DFT results

Hf$_{0.5}$Zr$_{0.5}$O$_{2}$:Sc,F (antipolar Pbca, Sc = 3.12% of cations, F = 1.56% of anions) (zero external stress, random alloy modelled by one Zr$_{16}$Hf$_{15}$ScO$_{63}$F SQS) was studied in HSE06 on r2SCAN+rVV10 geometries (remark: not checked against measurements), where its highest filled level relative to the polar Pca21 phase's (aligned at the anions) equals -0.12 eV and its lowest empty level relative to the polar Pca21 phase's (aligned at the anions) equals -0.15 eV. non-polar orthorhombic (Pbcn) HfO2 with Sr on 6.25% of the cation sites and Nb on 12.5% of the cation sites (stress-free, one quasi-random Hf26Nb4Sr2O64 cell) was studied in HSE06 on r2SCAN+rVV10 geometries (remark: not checked against measurements), where its highest filled level relative to the polar Pca21 phase's (aligned at the anions) equals -0.19 eV and its lowest empty level relative to the polar Pca21 phase's (aligned at the anions) equals -0.06 eV. Within HSE06 on r2SCAN+rVV10 geometries, Hf$_{0.5}$Zr$_{0.5}$O$_{2}$ + 6.25 at.% Ba + 6.25 at.% W (cation basis), orthorhombic Pbca, antipolar (zero external stress, random alloy modelled by one Hf$_{14}$Zr$_{14}$Ba$_{2}$W$_{2}$O$_{64}$ SQS) (remark: not checked against measurements) is found to have a highest filled level relative to the polar Pca21 phase's (aligned at the anions) of 0.29 eV and a lowest empty level relative to the polar Pca21 phase's (aligned at the anions) of -0.15 eV. Within HSE06 on r2SCAN+rVV10 geometries, monoclinic (P21/c) Hf0.5Zr0.5O2 with Sr on 3.12% of the cation sites and Ta on 6.25% of the cation sites (stress-free, one quasi-random Zr15Hf14Ta2SrO64 cell) (remark: not checked against measurements) is found to have a highest filled level relative to the polar Pca21 phase's (aligned at the anions) of -0.03 eV and a lowest empty level relative to the polar Pca21 phase's (aligned at the anions) of -0.04 eV.